monoclinic Ba2Ca2P3 [C2/m, monoclinic]; r2SCAN+rVV10; net magnetization 0.0 Bohr magnetons per atom
Sr2Sb2O5 [P21/m]; hybrid DFT (HSE06); net magnetization 0.0 Bohr magnetons per atom
rhombohedral K3Pt6AuB2 [R-3m, rhombohedral]; DFT (r2SCAN); net magnetization 0.0 Bohr magnetons per atom
monoclinic ZnNiTe3O8 [C2, monoclinic]; hybrid DFT (HSE06); net magnetization 0.0 Bohr magnetons per atom
cubic TiTa3C4 [Pm-3m, cubic]; DFT (r2SCAN); net magnetization 0.0 Bohr magnetons per atom
K5ScO4 [Pmmn]; DFT (r2SCAN); net magnetization 0.0 Bohr magnetons per atom
Mn11Si8 [Pnma]; DFT (r2SCAN); net magnetization 1.5 Bohr magnetons per atom
cubic Ca4Ta6O19 [I23, cubic]; r2SCANh; net magnetization 0.0 Bohr magnetons per atom
orthorhombic YGe2 [Cmcm, orthorhombic]; DFT (r2SCAN); net magnetization 0.0 Bohr magnetons per atom
KMgBO3 [P213]; DFT (r2SCAN); net magnetization 0.0 Bohr magnetons per atom
CrSi [P213]; DFT (r2SCAN) (remark: the magnetic order is undecided); net magnetization 0.3 Bohr magnetons per atom
monoclinic Ba6Sc2Ga4O15 [Cc, monoclinic]; DFT (r2SCAN); net magnetization 0.0 Bohr magnetons per atom
orthorhombic SrGa2O4 [Pnma, orthorhombic]; DFT (r2SCAN); net magnetization 0.0 Bohr magnetons per atom
orthorhombic Ba3O [Cmme, orthorhombic]; r2SCAN+rVV10 (remark: the magnetic order is undecided); net magnetization 0.3 Bohr magnetons per atom
hexagonal Ho6HfTa5N12 [P-62m, hexagonal]; DFT (r2SCAN) (remark: 4f moments left out); net magnetization 0.0 Bohr magnetons per atom
monoclinic ordered Y2Se2.5S0.5 [C2/m, monoclinic]; r2SCAN+rVV10; net magnetization 0.0 Bohr magnetons per atom